DFT results

* tetragonal Cs2AgAuH6 (I4/mmm): DFT-r2SCAN cell volume per atom 19 A^3/atom
* trigonal Sr3Ga2NbO9 (P-3m1): DFT-r2SCAN cell volume per atom 12 A^3/atom
* hexagonal LaHf5 (P-62m): DFT-r2SCAN cell volume per atom 24 A^3/atom
* rhombohedral YMnNi2 (R-3m): DFT-r2SCAN cell volume per atom 17 A^3/atom
* tetragonal Hf2NiIr3Si4 (P-4m2): DFT-r2SCAN cell volume per atom 15 A^3/atom
* orthorhombic Sr3Pd2Au9 (Immm): DFT-r2SCAN cell volume per atom 22 A^3/atom
* orthorhombic TaCoNi2 (Pmmn): DFT-r2SCAN cell volume per atom 12 A^3/atom
* Mn4Fe2Sb3 (P-4m2): DFT-r2SCAN cell volume per atom 18 A^3/atom